hexagonal GaSc4N3 in P63/mmc, O as a dilute alloying solute by DFT-r2SCAN → solution energy of O on the N site -6.19 eV, ΔH_sol(O on N site) at saturation 0.33 eV, relaxation volume of O on the N site -1.7 Å3
In2Zr6P3S6 in C2/m by DFT-r2SCAN → ΔE_f -1.49 eV per atom